Ta₂MoSi₂C₅ [P3m1, trigonal], Al_Si defect (site 1 of 2), 1 in 8; HSE06 hybrid DFT (remark: doubtful: it includes the strain energy of another functional's geometry); ΔE_sub -0.51 eV
RbHS [R3m, rhombohedral], (112̄0) surface plane, 15.5 Å film; HSE12s; ionization energy 5.37 eV
CoPtNi₂Al₂ [P4mm, tetragonal], (110) surface plane, 4.0 Å film; PBEsol+SOC; net spin moment 0.19 Bohr magnetons per atom
SrIr₂Si₂ [I4/mmm, tetragonal], neutral Nᵢ defect, 25-atom cell; mBEEF; N(E) within ~0.4 eV of E_F 0.299 states/eV per atom
Nb₄Mn₄Ni₄Al₃Ga [P4̄3m, cubic]; r²SCAN-L (remark: doubtful: it includes the strain energy of another functional's geometry); mixing energy relative to NbMnNiAl and NbMnNiGa in the F4̄3m structure -0.189 meV/atom
TaMoSe4, neutral Ta-on-Mo antisite in a sheet, 36-atom cell; HSE06 hybrid DFT; N(E) within ~0.4 eV of E_F 0.291 states/eV per atom
VSe2 [R3m]; HSE06+D3; net spin moment 0.33 Bohr magnetons per atom
LiNbTe₂ [P6₃/mmc, hexagonal], neutral Li_Nb defect, 32-atom cell; DFT (PBEsol); average outward relaxation of the first-neighbor shell around the defect 0.026 Å; largest atomic shift in the host crystal 0.179 Å